Simulation summary

At the r²SCAN level, La2GeSi2 in C2/m shows a theoretical bandgap energy of 0.00 eV.
At the r²SCAN level, KO5PPu in C2/c shows a NN P–O separation of 1.55 Å, a NN Pu–O separation of 2.07 Å and a NN K–O separation of 2.55 Å.